## β-Si₃N₄(0001) with 6.0 surface NH₂ and 6.0 surface NH species per square nanometre, reaction N-H* + Si2Cl6 → N-Si(SiCl3)Cl2* + HCl (first ligand exchange; SiCl3 = trichlorosilyl), surface cell area 1.50 nm²
rev-vdW-DF2//r²SCAN+rVV10 results
remark: not checked against measurements
adsorption energy before reaction (negative if bound): -0.69 eV

## aluminium nitride (P6₃mc), As substituting for N at an IDB*-type inversion domain boundary on (10-10), charge state 0
r²SCAN results
remark: not checked against measurements
E_seg at the site nearest the fault plane, negative for binding: 0.110 eV
segregation energy at the lowest-energy site near the fault (negative = bound): -0.038 eV

## Si(100)-(2×1):Cl with one Cl on each dimer atom, etch step Cl(g) → Cl (on its neighbour Si), with the surface's Ge-Si (the named bond) parted (the first reaction of Cl• near the Ge-Si dimer bond of (*Si)2(*SiCl)GeCl; Ge in place of the reacting Si atom), surface unit cell of 1.18 nm²
HSE06-D3(BJ)//r²SCAN+rVV10 results
remark: this method missed its lab check on barriers; another bond may react more easily; its electronic state is in doubt; semilocal DFT tends to lower or remove radicals' barriers; the etchant has already bound at the start; the path was followed in a higher electronic state; the saddle may be that of another motion
activation energy from an intermediate: 0.67 eV

## amorphous In₂O₃ (a-In₂O₃), In atom (bonded to 6 O at 2.10 to 2.26 Å), quenched sample no. 4, free of defects
r²SCAN results
remark: such values missed their lab check, which had only other elements; a learned potential made the glass
¹¹⁵In C_Q: 149 MHz
asymmetry parameter η of the electric field gradient tensor: 0.51

## amorphous InGaZnO₄ generated with a cooling rate of 270 K/ps, O atom (bonded to 2 In, 1 Ga and 1 Zn; 3.25 Å from the defect) at interstitial H (charge -1; as a hydroxyl; nearest metals Zn at 2.5 Å, In at 2.7 Å, Ga at 2.9 Å, In at 3.0 Å and In at 3.0 Å)
r²SCAN results
remark: not checked against measurements; a learned potential made the glass; it may ionize in a larger cell; metals trap two of the electrons, and in HSE06 such forms are almost never as stable as charge +1; without the cell's charged background, about 0.2 eV higher per unit of positive charge; with the core hole its sign may differ
O 1s binding energy shift in the initial-state approximation, relative to the O mean in the pristine film: 0.20 eV
initial-state chemical shift of the O 1s XPS binding energy from the same atom's defect-free value: -0.05 eV

## β-gallia (C2/m), Er_Ga, Ga(oct) site, charge state 0, directional average
HSE06 (partly with r²SCAN force constants) + T-matrix and Boltzmann transport results
remark: the same calculation in r2SCAN missed its lab check
κ_lat(300 K) at a defect concentration of 1×10¹⁷ cm⁻³: 16.2 W/(m·K)
phonon thermal conductivity at room temperature and a defect density of 1 × 10¹⁸ cm⁻³: 16.2 W/(m·K)
300 K lattice thermal conductivity at a defect density of 1E19 cm-3: 15.5 W/(m·K)
lattice thermal conductivity κ_L (300 K, 1e20 defects/cm³): 12.7 W/(m·K)
κ_lat(300 K) at a defect concentration of 1×10²¹ cm⁻³: 7.37 W/(m·K)

## metallic rhodium (Fm-3m), S–vacancy complex, S neighboring 8 Rh, incl. vacancy formation, μ_S from S₂(g)
r²SCAN results
remark: not checked against measurements
solution energy without ZPE correction: 0.37 eV
heat of solution with zero-point correction: 0.38 eV

## amorphous In-Ga oxide (In:Ga = 1:2), O atom (neighbours Ga at 1.82 Å (which has 4 O), In at 2.13 Å (5 O), In at 2.15 Å (6 O)), defect-free, quenched sample 2
r²SCAN results
remark: not checked against measurements; a learned potential made the glass
O 1s binding energy shift in the initial-state approximation, relative to the O mean in the pristine film: -0.11 eV

## H interstitial near SiO₂ on polar-face 4H-SiC, 1.0 Å into the 4H-SiC from interface 1, the Si face, (0001), of 4H-SiC against SiO2, bonded to 1 C + 1 Si at charge +1, bonded to 3 Si at charge -1
TASK results
remark: one site in one model; its depth differs with its charge; the same calculation in HSE06 missed its lab check
effective correlation energy U_eff at charge state 0: -1.37 eV

## near-interface H interstitial in Si₄O₅N₂/Si(001), Δz = 5.5 Å into Si from interface 1, 2 Si bonded in the +1 state, 1 Si in the -1 state
HISS results
remark: one site in one model; shallow levels aren't counted; its depth differs with its charge
ground-state charge state in the p-type limit (E_F at the Si VBM): 1 e
q at E_F = E_CBM of Si: -1 e

## BPSG (Si₂₈B₆P₄O₇₅ model, Si:B:P = 14:3:2), reaction Si-O + H2 → Si-H + H-O of one molecule with one Si-O bond, one typical bond, r = 1.62 Å, θ(Si–O–Si) = 136°, nearest neighbors of attacked Si: 4 O, of leaving O: 2 Si
transition-state theory on r²SCAN+rVV10 results
remark: not checked against measurements; the glass is a bond-switching model; no tunnelling or back reaction
log10 of the pre-exponential factor in s⁻¹ at 25 °C, including the zero-point contribution: 11.8
log10 of the reaction rate constant k in s⁻¹ at 400 °C, starting from the molecular precursor state beside the bond: -6.0
base-10 logarithm of the per-bond reaction rate in s⁻¹ under equilibrium with the gas phase (p = 1 bar, T = 400 °C): -12.9
log10 of the pre-exponential factor in s⁻¹ at 400 °C, including the zero-point contribution: 11.6
log10 of the reaction rate constant k in s⁻¹ at 900 °C, starting from the molecular precursor state beside the bond: 1.3
base-10 logarithm of the per-bond reaction rate in s⁻¹ under equilibrium with the gas phase (p = 1 bar, T = 900 °C): -4.6

## InAl7N8 (Cm), Au on Al's site, an ordered alloy, on the 4b site with 4 N neighbours at a mean 1.90 Å
DD-RSH-CAM results
remark: spin-orbit coupling matters here, and is left out; less sure for a partly filled d or f shell; a charge may not be stable; a lower state may be missing
(2+/+) charge transition level above the VBM: 0.24 eV
(2+/+) charge transition level below the CBM: 4.99 eV

## dipolar dissociation (DD) channel e⁻ + SiHFCl → H⁻ + [SiFCl]⁺ + e⁻ (gas phase)
r²SCAN-D4//ωB97X-D3(BJ) results
remark: not checked against measurements
thermodynamic threshold (T = 0 K): 11.25 eV

## the gas-phase protolysis TiF4 + HN(CH3)2 → Ti(N(CH3)2)F3 + HF
ωB97M-V//ωB97X-D3(BJ) results
remark: this method missed its lab check on activation energies; the saddle lies below the separated products
enthalpy of activation at 298 K (singlet pathway, from separated reactants): 60.1 kJ mol⁻¹

## amorphous multicomponent oxide with In, Ga and Zn cations in a mole ratio of 5:1:6, O atom (bonded to 4 In at 2.10 to 2.35 Å), quenched sample no. 4, free of defects
r²SCAN with semicore states results
remark: such values missed their lab check; a learned potential made the glass
¹⁷O QCC (C_Q): 3.28 MHz

## BuSH adsorbed on amorphous Si2N2O with 1.7 NH2, 3.4 OH and 3.4 NH per nm², not dissociated, surface concentration 0.85E14 cm-2
r²SCAN+rVV10 results
remark: not checked against measurements; one small patch, and a learned potential made the glass; the surface is metastable, as it has a lower form
binding energy to the surface (negative if bound): -0.72 eV

## Si-terminated IrSi(011) with one Ir atom 0.8 Å below the surface replaced by Al, lattice constants ordered b < a < c
r²SCAN+rVV10 on rescaled rev-vdW-DF2 geometries results
remark: the same calculation in rev-vdW-DF2 missed its lab check on pure metals
Al_Ir defect formation energy with chemical potentials from solid Al and solid Ir: 0.10 eV

## gas-phase dissociative electron attachment e⁻ + TeEtCl → TeCl + C2H5⁻
PBE0-D3(BJ)//ωB97X-D3(BJ) results
remark: not checked against measurements
thermodynamic threshold (T = 0 K): 2.53 eV

## electron-induced heterolysis Fe(CO)(NO) → Fe(CO)⁺ + NO⁻ in the gas phase
r²SCAN-D4//ωB97X-D3(BJ) results
remark: not checked against measurements
thermodynamic threshold (T = 0 K): 9.55 eV

## wurtzite AlN co-doped with In (8.33% of cation sites) and La (8.33% of cation sites), stress-free, Al₄₀In₄La₄N₄₈ SQS supercell, one configuration, monodomain
r²SCAN results
remark: not checked against measurements
piezoelectric tensor element e33: 1.41 C m⁻²
piezoelectric tensor element e31: -0.56 C m⁻²
piezoelectric tensor element e15: -0.45 C m⁻²
e31,eff of a substrate-clamped thin film: -1.01 C m⁻²

## fluorine–argon neutral-atom pair in isolation, lowest electronic state found, relative to the separated-atom limit
scalar-relativistic MP2 results
remark: not checked against measurements
E_int at R = 0.8 Å: 82.55 eV
E_int at R = 0.9 Å: 49.08 eV
E_int at R = 1 Å: 30.22 eV
E_int at R = 1.1 Å: 19.43 eV
E_int at R = 1.2 Å: 13.02 eV
E_int at R = 1.3 Å: 8.909 eV

## amorphous In-Ga-Zn oxide (In:Ga:Zn = 2:1:2), Ga atom (neighbours O at 1.85, 1.85, 1.86 and 1.92 Å; nearest metal Zn at 3.03 Å; 2.94 Å from the defect) at interstitial H (charge 0; as H on metal; nearest metals Zn at 1.7 Å, Zn at 2.8 Å, Ga at 2.9 Å, In at 3.2 Å and In at 3.3 Å)
LAK on r²SCAN geometries results
remark: a learned potential made the glass; the structure isn't a minimum in HSE06; the isotropic part lacks core polarization; this form is never the stable one in HSE06
⁶⁹Ga Fermi-contact hyperfine constant: -21.4 MHz
principal hyperfine parameter A_ii(⁶⁹Ga), smallest by absolute value: -20.4 MHz
intermediate-magnitude ⁶⁹Ga A-tensor principal component: -21.4 MHz
⁶⁹Ga hyperfine principal value (largest in magnitude): -22.3 MHz

## amorphous Al₂O₃ film surface with an areal OH density of 7.2/nm², reaction O-[C4H12NSi]* + AlMe2(OiPr) → O-AlMe(OiPr)* + [C4H12NSi]Me (AlMe2(OiPr) = isopropoxodimethylaluminium) at a full inhibitor layer of bis(dimethylamino)dimethylsilane (bound by SiMe2(NMe2)2 + H* → SiC4H12N* + C2H7N; 1.8 per nm²), less one molecule per cell,, 1.11 nm² surface unit cell
optB88-vdW//r²SCAN+rVV10 results
remark: not checked against measurements; one patch of a glass that a learned potential made; other bonds change too; the slab has a lower form
energy change of reaction from isolated reactants to adsorbed products: -2.03 eV
reaction energy from the separated reactants to the separated products: -0.77 eV

## hexagonal lanthanum(III) oxide, Sb_La, charge -2, on the O site with 4 La at 2.37 to 2.45 Å, atom: Sb with 3 O at 2.17 to 2.30 Å, part of the defect
HSE06 ΔSCF on r²SCAN geometries results
remark: such values missed their lab check, which had only other elements
ΔE_B(Sb 3d) relative to Sb_La (q = +2): -2.22 eV

## non-crystalline HfSiO₄, one Ne atom, most favorable site in one cell, center to nearest glass atom 3.04 Å before insertion, shortest contact after insertion 3.05 Å for Ne–O
r²SCAN+rVV10 results
remark: not checked against measurements; a learned potential made the glass
ΔE_sol (free gas → dissolved state, negative if exothermic): -0.18 eV
zero-point energy (ZPE) contribution to the energy of solution: 0.01 eV

## low-cristobalite SiO₂(101) with 4.9 single silanol groups per square nanometre, reaction O-H* + SiCl4 → O-SiCl3* + HCl (first ligand exchange), surface cell area 1.63 nm²
r²SCAN+rVV10 results
ZPE shift of the forward reaction barrier, from the adsorbed state: -0.01 eV
ΔZPE of the transition state relative to the separated reactants: 0.00 eV
ΔE_ZPE of adsorption, prior to reaction: 0.01 eV
change in the reaction energy on including ZPE, for separated reactants going to separated products: -0.11 eV

## amorphous SiO₂ containing one OH for every six silicon atoms (simulated as Si₃₆O₇₅H₆), reaction Si-OH + HF → Si-F + H2O of one molecule with one Si-OH bond, for a representative 1.61 Å bond between the Si under attack (bound to 4 O) and the leaving-group O (bound to 1 H and 1 Si, bond angle 127°)
transition-state theory on r²SCAN+rVV10 results
remark: not checked against measurements; the glass is a bond-switching model; may be several orders of magnitude too high; the highest of 2 saddles; no tunnelling or back reaction
log10 of the reaction rate constant k in s⁻¹ at 25 °C, starting from the molecular precursor state beside the bond: -6.5
base-10 logarithm of the per-bond reaction rate in s⁻¹ under equilibrium with the gas phase (p = 1 bar, T = 25 °C): -6.6

## amorphous silicon oxycarbide with 9% C and no H (modelled as Si42C10O64), one NO molecule, at one cell's bottleneck, in a ring of 9 Si and 9 O atoms, centred 2.42 Å from the nearest atom of the undisturbed glass, closest contact N to O 2.52 Å
r²SCAN+rVV10 results
remark: the glass is a bond-switching model; the search can miss sites where the gas takes an electron or reacts
length of the activated jump: 3.0 angstrom
largest net host-atom displacement for the hop across the barrier: 0.1 angstrom
E_TS − E(shallower site) for that single hop at coarser settings: 0.13 eV
saddle-point energy of that single hop relative to its lower-energy endpoint (lower-precision settings): 0.27 eV

## dissociation of adsorbed CN into C* and N* on Ir(211)
harmonic transition-state theory on RPBE//rev-vdW-DF2 results
log10 k_fwd (s⁻¹) at 200 °C: 1.1
log10 k_fwd (s⁻¹) at 300 °C: 3.2
log10 k_fwd (s⁻¹) at 400 °C: 4.7
log10(k_rev/s⁻¹) at 300 °C, per site at unit coverages: 0.7

## free-standing 2H-WS₂ monolayer with an S interstitial inside the layer
rev-vdW-DF2 results
remark: the same atoms are lower as another defect; not checked against measurements
E_f (q = 0) vs. α-S: 6.48 eV
E_f (q = 0, W-rich): 7.72 eV
E_f (q = 0, S-rich): 6.48 eV

## the aqueous cleavage of the Si-N bond of Si(OH)3-NHSiF3 (a cluster model of silicon nitride) by OH⁻, 3 further explicit waters, etchant at 1 mol/L, associative path
ωB97M-V/SMD//B3LYP-D4 results
remark: this method missed its lab check
ΔE_elec of the reactant complex vs. separated reactants: -99.2 kJ mol⁻¹
electronic energy change from the isolated reactants to the first TS (silicon–oxygen bond formation and hydrogen transfer): -42.9 kJ mol⁻¹
E_el(INT1, adduct) − E_el(separated reactants): -82.5 kJ mol⁻¹
electronic energy of the hydrogen-transfer transition state (TS2) referenced to the infinitely separated reactants: -27.7 kJ mol⁻¹
ΔE_el(separated reactants → adduct IM2): -28.3 kJ mol⁻¹
TS3 electronic energy (Si-N bond breaks, vs. free reactants): -25.1 kJ mol⁻¹

## O interstitial in 2:3:1 (In:Ga:Zn) amorphous In-Ga-Zn oxide, at a site where it rests at charge 0 as a peroxide ion, with O bonded to Ga at 1.93 Å, In at 2.18 Å, In at 2.41 Å, and O bonded to Ga at 2.04 Å, Ga at 2.25 Å
HISS results
remark: a learned potential made the glass; not checked against measurements, and a related check on crystals missed; a single hole may be bound too weakly; one site in one model
effective correlation energy U: -0.68 eV